Formula & Symmetry & System & Functional & E_f [eV atom⁻¹] & experiment \\
\hline
Mg22Li2N7F25 & P4/mmm, no. 123 & - & r2SCAN+rVV10 & -2.90 & - \\
anglesite (PbSO4) & Pnma, no. 62 & - & r²SCAN & -1.59 & formation enthalpy = -1.59 eV/atom (orthorhombic) \\
Ti7LiNaC6N2 & P3m1, no. 156 & treated as non-magnetic & r²SCAN & -0.98 & - \\
Zn4In3Ga3As6Te4 & P1 & - & r2SCAN+rVV10 & -0.42 & - \\
Cu2Nb2GeSi & P4mm, no. 99 & - & r²SCAN & -0.43 & - \\
InNb4Te4Se4 & R3m & - & r2SCAN+rVV10 & -0.76 & - \\
Ba5Ge3O & P4/ncc, no. 130 & - & r2SCAN+rVV10 & -1.14 & - \\
Zr24AsO47 & P1, no. 1 & - & r²SCAN & -3.62 & - \\
V8Mg2Li5NaB18F2 & P3m1, no. 156 & - & r²SCAN & -0.88 & - \\
SnP2O7 & P-1, no. 2 & - & r2SCAN+rVV10 & -2.28 & - \\
Ga3Al2O10As & C2/m, no. 12 & - & r2SCAN+rVV10 & -2.33 & - \\
2H-BaNiO3 & P63/mmc & - & r2SCAN+rVV10 & -2.02 & - \\
Zr8Ga3Ge11BiTe & Amm2 & - & r²SCAN & -0.64 & - \\
Cs3Y2I9 & C2/c & - & r²SCAN & -1.74 & - \\
MgGd2B4O10 & P2_1/c, no. 14 & - & r²SCAN & -3.08 & - \\
TaKSe2 & P6_3/mmc, no. 194 & - & r2SCAN+rVV10 & -1.10 & - \\